DFT results

compound & space group & functional & density of states within about 0.2 eV of the Fermi energy [states/eV per atom] & Fermi velocity averaged over the Fermi surface [10⁵ m/s] \\
\hline
Ti₂CuAl & I4/mmm & DFT (LDA) & 1.170 & 3.228 \\